First-principles data

crystal  symmetry  system  method  remark  result
hcp metallic lead(0001) surface  P6$_{3}$/mmc, No. 194  film thickness 8.8 Å  DFT-PBE  -  N(E) within ~0.2 eV of E$_{F}$ 0.937 states/eV per atom
Mg6S5Se  P3m1  Sb substituting for Se, 1 in 4  DFT-r2SCAN  doubtful: it includes the strain energy of another functional's geometry  substitutional energy 3.73 eV
Zn$_{3}$CdS$_{3}$Se  Amm2, No. 38  -  PBE+D3  -  calculated band gap 1.06 eV
Pb10S8TeSe  P-1  -  PET-OMat-S (machine-learned potential)  -  atomic volume 28.1 Å³/atom
LaYSc$_{2}$O$_{6}$  R3, No. 146  O$_{i}^{0}$, 30-atom supercell, referenced to the pure elements  revPBE  doubtful: it includes the strain energy of another functional's geometry  defect formation energy 1.01 eV
MgOsO$_{3}$  R$\bar{3}$c, No. 167  -  MACE-MPA-0 (machine-learned potential)  -  Voigt–Reuss–Hill shear modulus 49.10 GPa; Young's modulus (Voigt–Reuss–Hill average) 134.9 GPa; elastic tensor component C$_{11}$ 346.1 GPa; elastic tensor component C$_{12}$ 230.7 GPa; elastic tensor component C$_{13}$ 149.1 GPa; elastic tensor component C$_{33}$ 146.5 GPa
tungsten sulfoselenide  C2/m, No. 12  freestanding sheet, 2-layer slab  MACE-MPA-0+D3(BJ) (machine-learned potential)  -  cleavage energy 0.53 J/m2
Fe$_{4}$Cu$_{2}$PtNi  Amm2, No. 38  -  PET-OMat-S (machine-learned potential)  -  E$_{f}$ 0.00 eV per atom
YScAl$_{2}$N$_{4}$  R$\bar{3}$m, No. 166  -  DFT-PBEsol  -  conduction-band effective mass 0.32 m_e
Pb2Ge2SSeTe2  Pmm2  -  rev-vdW-DF2  doubtful: the gap is so narrow that the bands may be inverted  directionally averaged hole effective mass (harmonic mean) 0.215 m_e
Ga2Cu  Fm-3m  (110) surface, 10.2 Å film  PW91  -  WF 4.46 eV
Cd$_{4}$Se$_{3}$S  P$\bar{4}$3m, No. 215  -  HSE06@PBE  -  calculated band gap 1.50 eV
YPdGe  F-43m  (110) surface, 11.4 Å film  DFT-r2SCAN  doubtful: it includes the strain energy of another functional's geometry  E$_{surf}$ 1.10 J/m2
cadmium selenide  -  (10$\bar{1}$0)-oriented slab, ~15 Å thick, outermost Se replaced by Te  PBE+D3(BJ)  -  EA 4.35 eV
CrMo3C2N2  P-6m2  -  SevenNet-l3i5 (machine-learned potential)  without LO-TO splitting  maximum zone-center phonon frequency (no LO-TO splitting) 753 cm^-1
MoCuAl$_{4}$  I4/mmm, No. 139  -  DFT-r2SCAN  -  atomic volume 17.5 Å³/atom